Computed values

Formula  Symmetry  Case  Method  Result
rhombohedral TaCoNiSi3  #160  -  LDA  average DOS within approximately ±0.4 eV of the Fermi level 0.261 states/eV per atom
Sc3GeS2  P-3m1  -  OFR2  average DOS within approximately ±0.4 eV of the Fermi level 0.409 states/eV per atom
rhombohedral Pt2PdSi4  #166  V_Si⁰ center (6-fold site), 28-atom supercell  SOGGA  average DOS within approximately ±0.4 eV of the Fermi level 0.318 states/eV per atom
trigonal Pd7Au2  #162  -  PBEsol  average DOS within approximately ±0.4 eV of the Fermi level 1.421 states/eV per atom
orthorhombic Sc3Te4  #65  -  HSE12s  average DOS within approximately ±0.4 eV of the Fermi level 0.315 states/eV per atom
monoclinic Nb7ReRh8  #12  widely separated impurity pair  r2SCAN  average DOS within approximately ±0.4 eV of the Fermi level 0.726 states/eV per atom
trigonal Ti2AgAl3  #156  Ti_Ag⁰ center, 24-atom supercell  BEEF-vdW  average DOS within approximately ±0.4 eV of the Fermi level 0.817 states/eV per atom
LaY2Ga6  P-31m  -  HSE12s  average DOS within approximately ±0.4 eV of the Fermi level 0.360 states/eV per atom
hexagonal Nb3S4  #176  Co_Nb center, 1-in-12 replacement  r2SCAN  average DOS within approximately ±0.4 eV of the Fermi level 0.364 states/eV per atom; spin polarization ratio near the Fermi energy -0.34 %; net spin magnetic moment per cell 2.082 μB; largest local spin magnetic moment μ_spin 1.891 μB
orthorhombic MgRuAs  #62  Mg_Ru⁰ center, 24-atom supercell  r2SCAN-L  average DOS within approximately ±0.4 eV of the Fermi level 0.422 states/eV per atom
trigonal Nb3MoCo8  #156  Cu_Co center (site 4 of 4), with 12.5% copper  SCAN+rVV10  average DOS within approximately ±0.4 eV of the Fermi level 1.038 states/eV per atom; spin polarization ratio near the Fermi energy -15.55 %; net spin magnetic moment per cell 12.93 μB; largest local spin magnetic moment μ_spin 1.788 μB
Pt2Si  I4/mmm  In substituting for Pt, 1 in 16  mBEEF  average DOS within approximately ±0.4 eV of the Fermi level 0.316 states/eV per atom